Relaxed structures from a DFT study of Mn on Al's site in GaAlAs2 (P-4m2)

They can include metastable forms and reference structures, such as a clean host or a free molecule. Learned potentials proposed many of the starting structures, and made any amorphous part.

A periodic cell (Al11As24Ga12Mn, charge -4, net moment 2 μB), relaxed in DD-RSH-CAM:
48
Lattice="-4.0142 -8.0284 -5.6691 4.0142 -8.0284 5.6691 -8.0284 4.0142 5.6691" pbc="T T T"
Al -6.049 -6.034 -2.861
Mn -2.049 -6.014 -2.864
Al -1.996 -10.016 -2.792
As -2.039 -12.044 -1.469
As -5.987 -4.033 -1.461
As -1.989 -8.073 -1.378
As -6.003 -8.018 -1.432
As -1.981 -3.957 -1.379
Ga -3.976 -8.056 0.023
Ga 0.011 -8.064 0.025
Ga -8.002 -8.017 0.009
Ga -7.968 -4.003 -0.002
Ga -3.971 -3.986 0.018
Ga 0.009 -3.968 0.04
As -0.118 -14.052 1.346
As -4.048 -10.061 1.442
As -0.006 -10.079 1.424
As -8.037 -6.012 1.435
As -4.023 -6.019 1.418
As -0.003 -6.019 1.404
As -7.964 -2.006 1.386
As -4.003 -1.983 1.45
As 0.02 -1.959 1.446
Al -2.006 -10.051 2.831
Al -6.015 -6.02 2.848
Al -1.996 -6.008 2.82
Al 1.993 -6.019 2.832
Al -6.009 -1.994 2.832
Al -1.983 -1.992 2.848
Al 1.986 -10.05 2.86
Al -6.037 -10.044 2.863
As -6.014 -8.031 4.236
As -1.99 -8.024 4.192
As 1.976 -8.028 4.194
As -6.022 -4.007 4.235
As -2.008 -4.011 4.225
As -6.018 -12.043 4.255
As -6.024 0 4.254
Ga -8.053 -8.049 5.631
Ga 3.983 -8.014 5.641
Ga -3.962 -8.039 5.665
Ga 0.009 -8.021 5.675
Ga -4.001 -4.017 5.68
Ga 0.006 -4.029 5.678
As -4.051 -6.028 7.098
As -0.07 -6.027 7.111
As -4.032 -2.002 7.097
Al -2.049 -6.02 8.532

A periodic cell (Al11As24Ga12Mn, charge -3, net moment 3 μB), relaxed in DD-RSH-CAM:
48
Lattice="-4.0142 -8.0284 -5.6691 4.0142 -8.0284 5.6691 -8.0284 4.0142 5.6691" pbc="T T T"
Al -6.046 -6.032 -2.875
Al -2.008 -10.028 -2.81
Mn -2.026 -6.015 -2.845
As -2.029 -12.052 -1.456
As -5.992 -4.036 -1.455
As -2 -8.09 -1.37
As -6.01 -8.013 -1.425
As -1.987 -3.945 -1.37
Ga -0.022 -12.064 -0.006
Ga -4.014 -12.045 0.019
Ga -3.988 -8.056 0.046
Ga 0.002 -8.063 0.034
Ga -8.017 -8.015 0.017
Ga -7.973 -4.008 0.008
Ga -3.983 -3.981 0.033
Ga 0.006 -3.972 0.044
As -0.095 -14.059 1.36
As -0.002 -10.072 1.431
As -8.039 -6.018 1.435
As -4.023 -6.015 1.418
As -0.007 -6.02 1.404
As -7.968 -2.004 1.375
As -4.008 -1.982 1.45
As 0.006 -1.965 1.443
As -4.039 -10.061 1.454
Al -2.001 -10.054 2.828
Al -6.04 -10.045 2.848
Al 1.999 -10.042 2.848
Al -6.017 -6.021 2.832
Al -2.001 -6.006 2.811
Al -6.018 -1.996 2.821
Al -1.995 -1.984 2.843
As -6.013 -12.051 4.247
As -6.019 -8.028 4.234
As -1.983 -8.02 4.194
As 1.984 -8.018 4.2
As -6.021 -4.01 4.233
As -2.009 -4.008 4.227
As -6.025 0.006 4.243
Ga -3.966 -8.039 5.664
Ga 0.007 -8.027 5.681
Ga 3.99 -8.017 5.656
Ga -4.011 -4.021 5.684
As -4.037 -6.03 7.089
As -0.05 -6.024 7.088
As -4.023 -2.004 7.084
Al -2.032 -6.02 8.504
Al -6.032 -2.002 8.475

A periodic cell (Al11As24Ga12Mn, charge +4, net moment 2 μB), relaxed in DD-RSH-CAM with forces of up to 0.12 eV/Å left:
48
Lattice="-4.0142 -8.0284 -5.6691 4.0142 -8.0284 5.6691 -8.0284 4.0142 5.6691" pbc="T T T"
Al -6.028 -6.027 -2.812
Mn -1.99 -6.005 -2.798
As -2 -12.059 -1.395
As -2.034 -8.123 -1.354
As -6.037 -8.037 -1.423
As -6.023 -4.003 -1.424
As -2.008 -3.907 -1.339
Ga -4.069 -8.024 0.009
Ga -8.045 -4.043 -0.032
Ga -4.05 -4.008 0.008
As -7.969 -1.991 1.346
As -0.052 -14.068 1.376
As -4.023 -10.028 1.44
As -0.007 -10.028 1.444
As -8.028 -6.025 1.421
As -4.009 -6.011 1.436
As -0.004 -6.019 1.446
As -4.026 -1.998 1.439
As -0.003 -2.011 1.449
Al -6.038 -10.053 2.811
Al -2.016 -10.027 2.824
Al -10.021 -6.055 2.808
Al -6.025 -6.016 2.804
Al -2.005 -6.016 2.82
Al -6.03 -2.002 2.847
Al -2.012 -2.017 2.823
As -6.02 -12.047 4.233
As -6.019 -8.014 4.225
As -6.024 -4.013 4.249
As -1.998 -8.017 4.257
As 2.012 -8.025 4.271
As -2.001 -4.002 4.264
As -6.026 0.005 4.25
Ga -7.991 -7.997 5.645
Ga -4.02 -7.979 5.624
Ga -4.007 -4.019 5.647
Ga -4.02 -0.012 5.648
Ga -8 3.956 5.634
Ga 0.007 -8.025 5.666
Ga -8.004 -4.006 5.664
Ga 0.004 -4.029 5.664
Ga -7.993 -0.011 5.673
As -4.011 -6.005 7.103
As 0.002 -6.024 7.111
As -4.031 -1.998 7.107
Al -6.011 -5.993 8.476
Al -2.003 -6.028 8.491
Al -6.022 -2.021 8.499

A periodic cell (Al11As24Ga12Mn, charge -4, net moment 4 μB), relaxed in DD-RSH-CAM:
48
Lattice="-4.0142 -8.0284 -5.6691 4.0142 -8.0284 5.6691 -8.0284 4.0142 5.6691" pbc="T T T"
Al -6.05 -6.048 -2.89
Mn -2.035 -6.013 -2.851
Al -2.001 -10.009 -2.809
As -2.014 -12.042 -1.477
As -5.984 -4.048 -1.474
As -2.01 -8.076 -1.364
As -6.015 -8.014 -1.431
As -1.964 -3.955 -1.362
Ga -0.006 -12.063 0.006
Ga -3.987 -12.047 0.028
Ga -4.004 -8.053 0.05
Ga -0.012 -8.071 0.039
Ga -7.999 -8.014 0.048
Ga -7.973 -3.997 -0.006
Ga -3.965 -3.977 0.034
Ga 0.034 -3.963 0.069
As -0.102 -14.07 1.347
As -4.052 -10.052 1.447
As -0.006 -10.069 1.439
As -8.037 -5.992 1.427
As -4.024 -6.015 1.407
As -0.01 -6.03 1.391
As -7.967 -2.018 1.38
As 0.016 -1.948 1.449
As -4.015 -1.982 1.453
Al -2.013 -10.043 2.832
Al -6.015 -6.034 2.834
Al -2 -6.009 2.806
Al -6.019 -1.976 2.827
Al -1.991 -1.976 2.835
Al 1.996 -10.063 2.853
Al -6.041 -10.034 2.856
As -6.028 -12.059 4.238
As -6.004 -8.03 4.245
As -1.987 -8.011 4.196
As 1.973 -8.027 4.184
As -6.035 -4.007 4.222
As -1.995 -4.004 4.215
As -6.01 0.011 4.258
Ga 3.97 -8.021 5.649
Ga -3.948 -8.049 5.693
Ga 0.001 -8.034 5.692
Ga -4.009 -4.021 5.676
As -4.052 -6.027 7.08
As -0.069 -6.036 7.089
As -4.028 -2.016 7.086
Al -2.049 -6.04 8.502
Al -6.037 -2 8.472

A periodic cell (Al11As24Ga12Mn, charge +2, atomic moments summing to 2.5 μB), relaxed in r2SCAN:
48
Lattice="-4.0142 -8.0284 -5.6691 4.0142 -8.0284 5.6691 -8.0284 4.0142 5.6691" pbc="T T T"
Al -6.015 -6.015 -2.804
Mn -1.997 -6.015 -2.793
As -2.007 -12.044 -1.408
As -6.024 -8.028 -1.427
As -2.009 -8.039 -1.444
As -6.042 -3.994 -1.407
As -2.026 -4.007 -1.427
Ga -4.013 -12.039 -0.004
Ga -4.035 -8.024 -0.002
Ga -8.064 -4.048 -0.003
Ga -4.047 -4.02 0.007
As 0.049 -14.032 1.442
As -4.002 -10.036 1.412
As -0.007 -10.021 1.433
As -8.02 -6.037 1.416
As -4 -6.024 1.418
As -0.009 -6.03 1.432
As -8.082 -2.011 1.433
As -4.039 -2.003 1.423
As -0.025 -2.01 1.418
Al -6.02 -10.022 2.812
Al -2.017 -10.023 2.841
Al -10.037 -6.049 2.791
Al -6.014 -6.024 2.823
Al -2.009 -6.02 2.849
Al -2.026 -2.013 2.838
Al -6.038 -2.021 2.866
As -6.023 -12.028 4.229
As -6.02 -8.028 4.241
As -2.004 -4.011 4.247
As -6.018 0.005 4.24
As -2.009 -8.033 4.268
As 2.008 -8.013 4.272
As -6.012 -4.033 4.252
Ga -8.013 -7.984 5.653
Ga -4.032 -8 5.663
Ga 0 -8.029 5.676
Ga -8.016 -4.002 5.655
Ga -3.998 -4.013 5.666
Ga -8.009 -0.024 5.66
Ga -4.014 -0.019 5.661
Ga -8.005 3.992 5.658
As -3.998 -6.016 7.096
As 0.022 -6.017 7.083
As -4.016 -2.011 7.087
Al -6.011 -5.995 8.479
Al -1.985 -6.019 8.499
Al -6.014 -2.003 8.488
